Computed values

Q: What does HSE06 hybrid DFT give for an oxygen atom occupying a carbon lattice site in 4H-silicon carbide (2b site, CN = 4 (Si), d_avg = 1.88 Å)?
A: The nearest-neighbour O–Si distance, charge state +1 is 1.84 Å, the off-center displacement of O (charge state +1) is 0.39 Å, the nearest-neighbour O–Si distance, charge state 0 is 1.75 Å and the off-center displacement of O (charge state 0) is 0.73 Å.

Q: What does r2SCAN meta-GGA give for an oxygen atom occupying a nitrogen lattice site in α-silicon nitride (6c Wyckoff site, 3 Si neighbors, mean distance 1.73 Å)?
A: The nearest-neighbour O–Si distance, charge state -1 is 1.65 Å and the off-center displacement of O (charge state -1) is 0.20 Å.